formula	symmetry	system	theory	remark	result
monoclinic hafnium oxide	-	complex of a N-on-O substitution and H at an interstitial site, 3-coordinate O site, mean O–Hf bond length 2.08 Å, spin-only moments 1 μB (charge +3) and 0 μB (charge +2), charge +2 in a higher-lying local minimum	HSE06 + one-dimensional multiphonon theory	one charge is never the lowest (negative U); it has rearranged away from the named sites; the pair isn't bound at some charges; the host also self-traps holes; from an extrapolated curve; the repulsion is overstated; such values missed their lab check badly, and real capture can be far faster	direct multiphonon hole capture cross-section at 300 K, charge state +2 1e-20 cm²; direct multiphonon hole capture cross-section at 150 K, charge state +2 2.9e-22 cm²; direct multiphonon hole capture cross-section at 450 K, charge state +2 5e-20 cm²; hole trapping coefficient at 300 K via direct multiphonon emission, trap charge state +2 prior to capture 6.7e-14 cm³/s; Ea of the hole-capture cross-section σp(T) around 300 K (initial charge state q = +2) 0.11 eV
titanium trialuminide	I4/mmm	D0_22-ordered, no deviation from stoichiometry	PBEsol + transition-state theory with r2SCAN vibrations	the same calculation in r2SCAN missed its lab check on diffusion in compounds	Ea(Ti, ⊥ c, 300 °C) for net transport, non-tracer 4.19 eV; log10 of the mass-transport (not tracer) diffusion coefficient of Ti in cm²/s at 100 °C in the basal plane -56.6; log10 of the mass-transport (not tracer) diffusion coefficient of Ti in cm²/s at 300 °C in the basal plane -36.8; log10 of the mass-transport (not tracer) diffusion coefficient of Ti in cm²/s at 400 °C in the basal plane -31.4
ZnO (hexagonal, P63mc) with 2.78% Lu occupancy on the Zn site (1.2×10²¹ cm⁻³)	-	periodic charge-neutral doping, pristine r2SCAN lattice constants, SOC not included	LAK on r2SCAN geometries	the same calculation in HSE06 missed its lab check	free-carrier optical mass for light polarised along c (rigid-band host, equal electron concentration) 0.458 mₑ; basal-plane (⊥ c) electron conductivity mass of the pristine host under equivalent rigid-band n-type doping 0.475 mₑ
gaseous InClBr⁻	-	singlet, anion of: bromochloroindium	ωB97X-D3(BJ)	-	distance between the indium and chlorine atoms 2.529 Å; distance between the indium and bromine atoms 2.687 Å; angle Br-In-Cl 98 degrees
a-InGaZnO (In:Ga:Zn = 3:1:2)	-	In atom (bonded to 6 O; 3.80 Å from the defect) at an O vacancy holding two H (charge +2; as one H on metal and a hydroxyl; the missing O was bonded to 2 In, 1 Ga and 1 Zn; nearest metals In at 2.0 Å, In at 2.2 Å, Ga at 2.2 Å, Zn at 2.9 Å and Ga at 3.4 Å)	DFT-r2SCAN	not checked against measurements; a learned potential made the glass; without the cell's charged background, about 0.2 eV higher per unit of positive charge; with the core hole its sign may differ	initial-state In 1s core-level binding energy shift relative to the In average in the defect-free film -0.11 eV; initial-state In 1s core-level binding energy shift relative to the same atom in the defect-free structure 0.11 eV
bare Ir(111)	-	Mo atom (in MoO2; bonded to 2 O, and to 2 Ir of the surface) of the adsorbed product of the step MoO2Cl* → MoO2* + Cl* (earlier: MoO2Cl2 dissociates at its bond to Cl), coverage 0.98 per nm²	r2SCAN ΔSCF on r2SCAN+rVV10 geometries	its lab check passed, but had no case like this; its calibration, in a metal, may not carry over; the product may have lower forms; less sure for a transition metal in a compound	Mo 3d5/2 XPS peak position on a Fermi-referenced binding-energy scale calibrated with one measured line 229.00 eV
the reaction Si2* → 2 Si* on Si-terminated CoSi2(111)	-	-	harmonic transition-state theory on rev-vdW-DF2	this method missed its lab check on barriers	base-10 logarithm of the forward reaction rate constant in s⁻¹ at 200 °C 10.4; base-10 logarithm of the forward reaction rate constant in s⁻¹ at 300 °C 10.9; base-10 logarithm of the forward reaction rate constant in s⁻¹ at 400 °C 11.1; log₁₀(k_−1/s⁻¹), reverse step, per site with θ = 1 for each reacting adsorbate, T = 300 °C 7.0
amorphous SiO2 with 4.1 OH per nm²	-	reaction O-H* + Ru(EtCp)2 → O-Ru(EtCp)* + EtCpH (Ru(EtCp)2 = bis(ethylcyclopentadienyl)ruthenium) at a full inhibitor layer of 2,2,6,6-tetramethyl-3,5-heptanedione (enol) (bound by Hthd + OH* → C11H19O2* + H2O; 1.4 per nm²), less one molecule per cell,, 1.45 nm² cell, gas at 10 Pa	transition-state theory on r2SCAN+rVV10	not checked against measurements; one patch of a glass that a learned potential made; the product can fall back, so it assumes a further step that takes 1 s; the slab has a lower form; with estimated vibrations	log10 of the site-normalised net rate (s⁻¹) at 150 °C, parallel reactions not considered -10.8; log10 of the site-normalised net rate (s⁻¹) at 250 °C, parallel reactions not considered -11.5; log10 of the site-normalised net rate (s⁻¹) at 350 °C, parallel reactions not considered -11.9